Calculations on a surface Mo atom (bonded to O and 10 Mo, and to Cl of the adsorbate; 1.1 Å below the adsorbate-free surface's top heavy atom) beside intact adsorbed MoOCl4 on Mo(110) surface with a 1/2 ML (2×1) oxygen overlayer in threefold sites (0.89 nm⁻² coverage) with PBEsol ΔSCF on r²SCAN+rVV10 geometries (remark: its lab check passed, but had no case like this; partly dissociated, with a bond stretched by over 18%; at best metastable, as a reacted form is lower) yield a BE(Mo 3d5/2) relative to the Fermi edge with single-line experimental calibration of 228.15 eV and a Mo 3d5/2 chemical shift referenced to the substrate's own Mo 3d5/2 line of 0.25 eV.